tetragonal ZrH2(101)/monoclinic HfS3(001) by r2SCAN+rVV10 with HSE06 band edges (remark: this method failed a lab check: a barrier's change between two metals on one substrate) → φBn 0.129 eV, φBp 1.81 eV
Nb2LaRb2O7Cl in No. 123 by PBE0 → computed direct gap Eg^dir 3.87 eV, ρ 4.68 g/cm³, E_hull (compound itself excluded from the hull) 24 meV atom⁻¹
Ba2Ga3Ge in Fmmm by r²SCAN → modulus of elasticity in shear 38 GPa, modulus of elasticity in tension 89 GPa
monoclinic Ga2O3(100) with a tetragonal AgIn5Se8(001) overlayer by r2SCAN+rVV10 with HSE06 band edges → valence band offset of AgIn5Se8 with respect to Ga2O3 1.98 eV, conduction band offset of AgIn5Se8 with respect to Ga2O3 -1.01 eV
trigonal PtSe2(0001) covered by cubic NiAl(110) by r2SCAN+rVV10 → work of separation per unit area 1.05 J/m2, shortest distance across the interface 2.32 Å, ΔΦ (NiAl relative to PtSe2) -0.0279 eV
interface of GaP0.625As0.375 with GaP0.25As0.75 grown on GaP(001) by HSE06+SOC → conduction band offset of GaP0.25As0.75 with respect to GaP0.625As0.375 0.00245 eV, valence band offset of GaP0.625As0.375 with respect to GaP0.25As0.75 -0.258 eV, computed energy gap of GaP0.625As0.375 1.89 eV, computed energy gap of GaP0.25As0.75 1.63 eV
rhombohedral Bi(01-12) covered by hexagonal MoC(10-10) by r2SCAN+rVV10 → work of separation per unit area 1.56 J/m2, shortest distance across the interface 2.28 Å, ΔΦ (MoC relative to Bi) 1.19 eV
trigonal Si3N4(10-10) covered by δ-NbN(100) by r2SCAN+rVV10 (remark: this method failed a lab check: work of separation) → work of separation per unit area 2.27 J/m2
WS2 on ZrSe3 by HSE06 with r2SCAN's spin-orbit shift → computed energy gap of ZrSe3 1.22 eV, computed energy gap of WS2 2.04 eV
cubic LaPd3(111)/4H SiC(10-10) by r2SCAN+rVV10 with HSE06 band edges (remark: this method failed a lab check: a barrier's change between two metals on one substrate) → φBn 1.94 eV, φBp 1.20 eV
monoclinic Al2O3(100) covered by tetragonal TaAs(103) by r2SCAN+rVV10 (remark: this method failed a lab check: work of separation) → work of separation per unit area 0.357 J/m2
rhombohedral Sb2Te3(0001) covered by trigonal Pd3P2S8(0001) by r2SCAN+rVV10 → work of separation per unit area 0.104 J/m2, shortest distance across the interface 3.33 Å, dipole-induced potential shift at the interface 0.0827 eV
cubic CsPbBr3(100) covered by fcc Cu(100) by r2SCAN+rVV10 (remark: this method failed a lab check: work of separation) → work of separation per unit area 0.747 J/m2
P63/mmc Hf(0001) on P4mm BaTiO3(100) by r2SCAN+rVV10 → shortest distance across the interface 2.09 Å, dipole-induced potential shift at the interface 0.331 eV
loellingite FeAs2(010) with a trigonal SiO2(10-10) overlayer by r2SCAN+rVV10 with HSE06 band edges → valence band offset of SiO2 with respect to FeAs2 -3.05 eV, conduction band offset of SiO2 with respect to FeAs2 3.49 eV
monoclinic Pb2O3(10-1) covered by tetragonal Y2BiO2(103) by r2SCAN+rVV10 (remark: this method failed a lab check: work of separation) → work of separation per unit area 1.93 J/m2